Computed values

With RPBE, we obtain for the Hg₂SnGeAs₄ (100) surface (#82) (remark: relaxed again to a volume 10% larger than its try's) a H adsorption energy (RPBE) of 0.20 eV.